Computed values

Al16Pd7W [Fmmm], two dopants in close proximity
functional: DFT (PBEsol)
DOS near E_F (about ±0.4 eV): 0.389 states/eV per atom

Ga6N5Sb [Pm]
functional: OFR2
DOS near E_F (about ±0.4 eV): 0.113 states/eV per atom

Al8Ni6Zn [R-3], Cu(Al) defect (11-fold site), 1 out of 16
functional: DFT (PBEsol)
DOS near E_F (about ±0.4 eV): 0.386 states/eV per atom

CNTiZr [R3m], F(N) defect, 1 out of 7
functional: BLYP
DOS near E_F (about ±0.4 eV): 0.317 states/eV per atom